First-principles data

BAs:S (F-43m, [S] = 1.1×10²¹ cm⁻³, 3.12% of the As sublattice), periodic dopants in the neutral charge state, lattice vectors of the r2SCAN-relaxed undoped host, spin-orbit effects omitted by TASK on r²SCAN geometries (remark: not checked against measurements) => Fermi velocity relative to that of the undoped band, corrected for supercell zone folding 0.93, retained spectral weight (unfolded band, Fermi surface) 87 %, S-derived fraction of the band at the Fermi level E_F 8.1 %, projected weight of the undoped band on the atom to be replaced, at the Fermi surface 1.8 %
R3m InGaZnO₄ with Sb substituted for 6.25% of the Ga atoms (7.7×10²⁰ cm⁻³), layered host with Ga and Zn in separate planes, neutral periodic dopants, undoped r2SCAN lattice kept, Wyckoff site symmetry 3m, no SOC by TASK on r²SCAN geometries (remark: not checked against measurements; another form is close in energy, and other methods may prefer it) => conduction-band velocity normalised to the undoped value, after correction for supercell folding, at the energy to which one electron per dopant would fill the band 0.92, unfolded conduction-band spectral weight at the Fermi level expected for one electron per dopant 82 %, relative Sb weight in conduction-band states at the one-electron-per-dopant filling level 2.8 %, host CB weight on the substitution site before doping (at E_F for one electron per dopant) 1.1 %
Be-doped SiGe (F-43m, 7.3×10²⁰ cm⁻³, 3.12% of Si sites substituted), ordered alloy, periodically repeated neutral dopants, lattice constants fixed at the undoped r2SCAN values, no SOC by TASK on r²SCAN geometries (remark: not checked against measurements) => Fermi velocity relative to that of the undoped band, corrected for supercell zone folding 0.98, retained spectral weight (unfolded band, Fermi surface) 83 %, Be-derived fraction of the band at the Fermi level E_F 4.1 %, projected weight of the undoped band on the atom to be replaced, at the Fermi surface 1.2 %
hexagonal SiC (4H, P6₃mc) with 3.0×10²¹ Be atoms/cm³ occupying 6.25% of the C positions, r2SCAN cell dimensions of the dopant-free crystal, periodic neutral dopants, k site 4-fold coordinated by Si, local point group 3m, spin-orbit effects excluded by r2SCAN (remark: not checked against measurements; another form is close in energy, and other methods may prefer it) => band velocity ratio to the undoped crystal, valence band, unfolded from the dopant superlattice, at the one-hole-per-dopant level 0.79, retained spectral weight of the unfolded valence band at the energy corresponding to one hole per dopant 61 %, atom-projected Be fraction of the valence band at E_F for a hole density equal to the dopant density 0.5 %, pre-doping valence-band weight on the substituted host atom at the energy reached by one hole per dopant 4.4 %
indium-doped 4H-SiC (P6_3mc) with [In_C] = 3.8×10²⁰ cm⁻³ (0.781% of that sublattice), charge-neutral periodic doping, hexagonal site bonded to 4 silicon atoms, cell fixed to the undoped r2SCAN lattice, dopant site symmetry 3m, no spin-orbit interaction by r2SCAN (remark: not checked against measurements; another form is close in energy, and other methods may prefer it) => band velocity ratio to the undoped crystal, valence band, unfolded from the dopant superlattice, at the one-hole-per-dopant level 0.97, retained spectral weight of the unfolded valence band at the energy corresponding to one hole per dopant 84 %, atom-projected In fraction of the valence band at E_F for a hole density equal to the dopant density 0.2 %, pre-doping valence-band weight on the substituted host atom at the energy reached by one hole per dopant 0.6 %
hexagonal SiC (4H, P6₃mc) with 1.3×10²¹ Tl atoms/cm³ occupying 2.78% of the C positions, charge-neutral periodic doping, hexagonal site bonded to 4 silicon atoms, cell fixed to the undoped r2SCAN lattice, dopant site symmetry 3m, no spin-orbit interaction by LAK on r²SCAN geometries (remark: not checked against measurements; another form is close in energy, and other methods may prefer it) => band velocity ratio to the undoped crystal, valence band, unfolded from the dopant superlattice, at the one-hole-per-dopant level 0.91, retained spectral weight of the unfolded valence band at the energy corresponding to one hole per dopant 77 %, atom-projected Tl fraction of the valence band at E_F for a hole density equal to the dopant density 0.4 %, pre-doping valence-band weight on the substituted host atom at the energy reached by one hole per dopant 2.1 %
Si-doped GaAlAs₂ (P-4m2, 1.56% of As sites substituted, 3.4×10²⁰ cm⁻³), ordered alloy, periodically repeated neutral dopants, lattice constants fixed at the undoped r2SCAN values, no SOC by r2SCAN (remark: not checked against measurements) => Fermi velocity relative to that of the undoped band, corrected for supercell zone folding 0.94, retained spectral weight (unfolded band, Fermi surface) 84 %, Si-derived fraction of the band at the Fermi level E_F 5.3 %, projected weight of the undoped band on the atom to be replaced, at the Fermi surface 1.2 %
InAlP2 (P-4m2) with Ge on 3.12% of the In sites (3.4×10²⁰ cm⁻³), ordered alloy, periodic array of neutral dopants, at the undoped r2SCAN lattice, no spin-orbit coupling by r2SCAN (remark: not checked against measurements) => conduction-band velocity normalised to the undoped value, after correction for supercell folding, at the energy to which one electron per dopant would fill the band 0.98, unfolded conduction-band spectral weight at the Fermi level expected for one electron per dopant 86 %, relative Ge weight in conduction-band states at the one-electron-per-dopant filling level 4.7 %, host CB weight on the substitution site before doping (at E_F for one electron per dopant) 1.4 %
β-Ga2O3 (C2/m) with P on 1.67% of the Ga sites (6.3×10²⁰ cm⁻³), periodic array of neutral dopants, site beside 4 O, at the undoped r2SCAN lattice, site symmetry m, no spin-orbit coupling by r2SCAN (remark: not checked against measurements) => Fermi velocity relative to that of the undoped band, corrected for supercell zone folding 0.99, retained spectral weight (unfolded band, Fermi surface) 98 %, P-derived fraction of the band at the Fermi level E_F 0.4 %, projected weight of the undoped band on the atom to be replaced, at the Fermi surface 0.8 %
ZnTe:Sb (F-43m, [Sb] = 1.1×10²¹ cm⁻³, 6.25% of the Te sublattice), neutral dopants in a periodic supercell, lattice constants fixed at the undoped r2SCAN+rVV10 values, without SOC by LAK on r²SCAN geometries (remark: not checked against measurements; the mass is rough, as the band is strongly mixed) => Fermi velocity relative to that of the undoped band, corrected for supercell zone folding 1.02
Zn₂SnO₄ (P₄₁₂₂) with substitutional Sb_Zn on 3.12% of Zn sites, 7.7×10²⁰ /cm³, neutral dopant in a periodic supercell, site coordinated by 4 O, undoped r2SCAN lattice parameters, site symmetry 2, without SOC by TASK on r²SCAN geometries (remark: not checked against measurements) => Fermi velocity relative to that of the undoped band, corrected for supercell zone folding 0.91, retained spectral weight (unfolded band, Fermi surface) 88 %, Sb-derived fraction of the band at the Fermi level E_F 2.6 %, projected weight of the undoped band on the atom to be replaced, at the Fermi surface 1.0 %
In2O3 (Ia-3) with As on 3.12% of the In sites (9.5×10²⁰ cm⁻³), periodic array of neutral dopants, site beside 6 O, at the undoped r2SCAN lattice, site symmetry 1, no spin-orbit coupling by LAK on r²SCAN geometries (remark: not checked against measurements; another form is close in energy, and other methods may prefer it) => conduction-band velocity normalised to the undoped value, after correction for supercell folding, at the energy to which one electron per dopant would fill the band 0.93, unfolded conduction-band spectral weight at the Fermi level expected for one electron per dopant 86 %, relative As weight in conduction-band states at the one-electron-per-dopant filling level 1.8 %, host CB weight on the substitution site before doping (at E_F for one electron per dopant) 1.7 %
AlAs:Mg (F-43m, [Mg] = 1.4×10²¹ cm⁻³, 6.25% of the Al sublattice), periodic dopants in the neutral charge state, lattice vectors of the r2SCAN-relaxed undoped host, spin-orbit effects omitted by LAK on r²SCAN geometries (remark: not checked against measurements) => Fermi velocity relative to that of the undoped band, corrected for supercell zone folding 0.92, retained spectral weight (unfolded band, Fermi surface) 76 %, Mg-derived fraction of the band at the Fermi level E_F 1.8 %, projected weight of the undoped band on the atom to be replaced, at the Fermi surface 1.2 %
Ge_In-substituted γ-InSe (R3m) at an Ge fraction of 2% on the In site, 3.4×10²⁰ cm⁻³, bulk layered crystal, periodic neutral dopants, site beside 3 Se and 1 In (upper half of its layer, along z), undoped r2SCAN+rVV10 lattice, site symmetry 3m, no SOC by r²SCAN on r²SCAN+rVV10 geometries (remark: not checked against measurements; another form is close in energy, and other methods may prefer it; its carriers are neither clearly free nor bound) => conduction-band velocity normalised to the undoped value, after correction for supercell folding, at the energy to which one electron per dopant would fill the band 0.95, unfolded conduction-band spectral weight at the Fermi level expected for one electron per dopant 94 %, relative Ge weight in conduction-band states at the one-electron-per-dopant filling level 1.4 %, host CB weight on the substitution site before doping (at E_F for one electron per dopant) 0.8 %
BN in the cubic F-43m structure with 6.25% of the N atoms replaced by O (5.3×10²¹ cm⁻³), periodic dopants in the neutral charge state, lattice vectors of the r2SCAN-relaxed undoped host, spin-orbit effects omitted by LAK on r²SCAN geometries (remark: not checked against measurements; the mass is rough, as the band is strongly mixed) => Fermi velocity relative to that of the undoped band, corrected for supercell zone folding 1.01
Re-doped 2H-MoSe₂ (P63/mmc) with 4.17% of Mo sites substituted (6.7×10²⁰ cm⁻³), bulk layered structure, periodically repeated neutral impurities, r2SCAN+rVV10 lattice of the pure host, spin-orbit coupling not included by TASK on r²SCAN+rVV10 geometries (remark: not checked against measurements) => Fermi velocity relative to that of the undoped band, corrected for supercell zone folding 1.02, retained spectral weight (unfolded band, Fermi surface) 85 %, Re-derived fraction of the band at the Fermi level E_F 3.9 %, projected weight of the undoped band on the atom to be replaced, at the Fermi surface 3.1 %